Calculated properties

* Y-Ru-Rh compound Y3RuRh2 (space group Cmmm, no. 65): r2SCAN N(E_F) 0.35 per eV per atom